Simulation summary

Q: What does PBEsol give for O interstitial at the asymmetric Σ27 (1 -4 1)/(-11 -4 5) grain boundary in bcc Mo (θ = 35.4°) (number 27 of 87 candidate sites, most stable first, ranked by a machine-learned force field, solute areal density 0.79 nm⁻²) (remark: not checked against measurements)?
A: The energy change on moving the solute from its most stable site in bulk Mo to this site (negative if bound) is -1.94 eV.